Calculations on SrBiO3 (space group P21/c) with HSE06 hybrid DFT yield a calculated Eg^dir of 2.03 eV and a calculated Eg^SOC of 1.06 eV.